- Al₄AsGa₂Sb₅ (R3): PBEsol longitudinal acoustic velocity (polycrystalline average) 4.567 km/s, transverse acoustic velocity vT in polycrystalline form 2.572 km/s, Debye characteristic temperature from elastic data 281.3 K
- InN₃W (P2₁/m): PBEsol E_form -0.11 eV atom⁻¹